formula; symmetry; theory; ΔE_mix vs. Fm-3m MgO and Fm-3m ZnO [meV/atom]
MgZnO2; P4/mmm; revPBE; -5.777